Computed values

Ga3Al3P5As (P3m1), +0.5% biaxial strain in the (0001) plane by GGA-PBEsol => electron band mass 0.31 m_e
PdPtGe (Amm2), +5.4% shear strain between [010] and [001] by GGA-PBEsol => density of states within about 0.2 eV of the Fermi energy 0.229 states/eV per atom, strain energy per atom 4.972 meV/atom, shear stress τ 2.067 GPa
Pb2BiTaO6 (lead bismuth tantalum oxide) (Amm2), +3% biaxial strain in the (100) plane, other dimensions held by PET-OMat-S (machine-learned potential) => strain energy per atom 7.767 meV/atom, avg. in-plane stress (+ = tension) 2.078 GPa
Co3Cu3Sn2 intermetallic (Pmm2), +2.4% uniaxial strain along [100] by GGA-PBEsol => magnetization M 0.3 Bohr magnetons per atom
Mo3WS3Se5 (P3m1), +1.5% biaxial strain in the (0001) plane by PBE+D3(BJ) => lattice parameter a 3.278 angstrom, lattice parameter c 24.84 angstrom, theoretical density 6.918 g/cm³, ⟨d_NN⟩ 2.477 angstrom, smallest first-neighbour distance of selenium 2.526 angstrom, longest Se–neighbour distance in the first coordination sphere 2.544 angstrom
MgFePd intermetallic (Imma) by GGA-PBE => density of states within about 0.2 eV of the Fermi energy 0.622 states/eV per atom, spin polarization around the Fermi energy -39.89 %, maximum spin magnetic moment on a single atom 2.683 μB
Mg5Al intermetallic (P2/m) by LDA (VWN) => calculated band gap 0.0 eV
barium hafnium sulfide (BaHfS3) (P4mm) by WC => calculated band gap 0.5 eV